First-principles data

trigonal CdNpTiO6 (space group P-31c) by HSE → calculated smallest valence-to-conduction band separation at the same k-point 3.46 eV
monoclinic AgBi2S3F (space group P21/m) by r²SCAN → bulk modulus of elasticity 37.8 GPa
monoclinic Ag2InTe3 (space group Cc) by r²SCAN+rVV10 → silver 4d occupation number per atom 9.8, mean energy of the filled silver 4d states measured from the Fermi level -4.04 eV, indium 5s occupation number per atom 1.1, mean energy of the filled indium 5s states measured from the Fermi level -5.98 eV, indium 5p occupation number per atom 1.7, tellurium 5s occupation number per atom 1.8
CsNiIrBr6 (space group P312) by r²SCAN+U+rVV10 → calculated smallest valence-to-conduction band separation at the same k-point 2.16 eV, bandgap calculated with spin–orbit coupling (SOC) 1.91 eV